First-principles data

1. O at an interstitial site in amorphous In-Ga oxide (In:Ga = 1:5 at. ratio), at the position where it settles into a peroxide moiety at charge 0, one O bridging Ga atoms at 1.93 and 2.01 Å, the other bridging Ga atoms at 1.94 and 2.18 Å: DD-PBE0 (remark: a learned potential made the glass; not checked against measurements, and a related check on crystals missed; a single hole may be bound too weakly; one site in one model) correlation energy U -0.99 eV